Calculated properties

SrCaNiZn (R3m) | r2SCAN | formation energy -0.16 eV per atom
TaAu2Cu (P4mm) | r2SCAN+SOC (remark: doubtful: it includes the strain energy of another functional's geometry) | formation energy -0.02 eV per atom
Cs₂In₂As₂O (C2/m) | LDA (remark: doubtful: it includes the strain energy of another functional's geometry) | formation energy -0.84 eV per atom
Cu₂AgInP₂O₈ (C2/m) | GAM (remark: doubtful: it includes the strain energy of another functional's geometry) | formation energy -1.39 eV per atom
BaSr₂Fe₂Si₄O₁₄ (C2) | r2SCAN | formation energy -2.90 eV per atom
Pd2SiGeSe6 (Cm) | r2SCAN+rVV10 | formation energy -0.40 eV per atom
Sc2NiIn2Sn4 (Cmmm) | PET-OMat-S (machine-learned potential) | formation energy -0.36 eV per atom
Mo₄Co₃ (P6/mmm) | PET-OMat-S (machine-learned potential) | formation energy -0.01 eV per atom
Mg₄GaSn (P4/mmm) | OFR2 (remark: doubtful: it includes the strain energy of another functional's geometry) | formation energy -0.16 eV per atom
Bi₃ScO₆ (R3̄) | SevenNet-0 (machine-learned potential) | formation energy -1.81 eV per atom
Ni₃GaTe₂ (P6₃/mmc), 2D sheet, 1L | rVV10 | formation energy -0.16 eV per atom
Ta2ZnBr2Cl4 (C2/m) | r2SCAN+D3(BJ) | formation energy -1.10 eV per atom
La₃LuO₆ (Cm) | PBEsol | formation energy -3.46 eV per atom
Mo₃Ga₃B (Imm2) | PBEsol | formation energy 0.14 eV per atom
Hf₂ZrSn₂S₁₀ (Cm) | GAM (remark: doubtful: it includes the strain energy of another functional's geometry) | formation energy -0.73 eV per atom
Pd₃PtCu₄ (Im3̄m) | r2SCAN+SOC | formation energy -0.13 eV per atom
Rb2Li2ThO4 (C2/m) | HSE06 | formation energy -2.32 eV per atom
Zn7S3Te2Se2 (Imm2) | MACE-MPA-0 (machine-learned potential) | formation energy -0.66 eV per atom
CaZrIr₂Al (I4̄m2) | PBEsol | formation energy -0.68 eV per atom
Heusler ScPd₂Pb | PBEsol | formation energy -0.67 eV per atom
Co₃Ni₄Al₇ (P4mm) | PBEsol | formation energy -0.65 eV per atom
TaVO₅ (Pnma) | r2SCAN | formation energy -2.83 eV per atom
MnFePd₂Ni₄ (Pm) | LDA (remark: doubtful: it includes the strain energy of another functional's geometry) | formation energy 0.00 eV per atom
Pb₂CdO₂BrCl (P1̄) | LDA (remark: doubtful: it includes the strain energy of another functional's geometry) | formation energy -1.29 eV per atom